Computed values

Fe$_{4}$Pd$_{5}$ (space group I4/mmm, no. 139) / DFT-PBEsol / net magnetic moment μ 1.46 μB/atom
STe$_{7}$Zn$_{8}$ (space group R3m, no. 160) / DFT-HSE06 / unit-cell parameter a 4.290 Å / unit-cell parameter c 83.90 Å
Ga$_{3}$Pd$_{2}$Sr (space group P6/mmm, no. 191), zirconium substituting for strontium, 16.7% Zr / DFT-PBEsol / average DOS within approximately ±0.4 eV of the Fermi level 0.466 states/eV per atom
BaBiF$_{2}$Sr (space group I4mm, no. 107), (100)-oriented surface, 6.2 Å film / DFT-r2SCAN / WF 2.77 eV
BaBiCdF (space group P4/nmm, no. 129), (100)-oriented surface, 9.3 Å film / DFT-HSE06 / electron affinity 2.25 eV
Sc6SbSe5 (space group C2/m), (010) surface, 17.4 Å film / DFT-r2SCAN / average DOS within approximately ±0.2 eV of the Fermi level 0.513 states/eV per atom
Al$_{4}$As$_{3}$Sb (space group I2$_{1}$2$_{1}$2$_{1}$, no. 24), tin substituting for antimony, 1 in 4 / r2SCAN+D3(BJ) / calculated max. energy gap near E$_{F}$ 1.083 eV / calculated gap between the highest occupied and lowest unoccupied levels 0.000 eV
AuNiRhZn$_{3}$Zr$_{3}$ (space group P3, no. 143) / DFT-PBEsol / average DOS within approximately ±0.4 eV of the Fermi level 0.640 states/eV per atom
monoclinic Ba$_{2}$CuO$_{7}$Si$_{2}$, neutral argon interstitial, 24-atom cell / optPBE-vdW / total spin moment per cell 2 Bohr magnetons / largest atomic spin magnetic moment 0.600 Bohr magnetons
As$_{2}$CdSr$_{2}$ (space group Cmc2$_{1}$, no. 36), (100)-oriented surface, 4.4 Å film / DFT (LDA) (remark: doubtful: it includes the strain energy of another functional's geometry) / surface formation energy 0.97 J m⁻²
La$_{2}$MgSi$_{3}$Zn$_{4}$ (space group C222, no. 21), lithium substituting for zinc (site 1 of 3), 1 in 12 / DFT-r2SCAN / energy of substitution -0.64 eV
Si11C3 (space group Cm), As substituting for Si (site 7 of 11), 1 in 33 / DFT-PBEsol / average DOS within approximately ±0.4 eV of the Fermi level 0.198 states/eV per atom
Ca$_{2}$IrPt$_{3}$Si$_{4}$ (space group C222, no. 21), zirconium substituting for calcium, 1 in 6 / rMS-RPBEl (remark: doubtful: it includes the strain energy of another functional's geometry) / energy of substitution -0.11 eV
FeNi$_{2}$O$_{6}$Rh (space group R3, no. 146), neutral iron-on-rhodium antisite, 40-atom cell, from the pure elements / r2SCAN+rVV10 (remark: doubtful: it includes the strain energy of another functional's geometry) / E$_{f}$ -1.25 eV
Zr3Pd12In (space group P4/mmm), neutral Zr vacancy (site 1 of 2), 32-atom cell / SG4 / average DOS within approximately ±0.4 eV of the Fermi level 0.615 states/eV per atom
Ag$_{6}$AuCu$_{3}$ (space group C2, no. 5) / EAM (force field) (remark: doubtful: the cell and its end members may not have kept one structure) / enthalpy of mixing ΔH$_{mix}$ from the Immm end members Au$_{2}$Ag$_{3}$ and Cu$_{2}$Ag$_{3}$ -11.34 meV/atom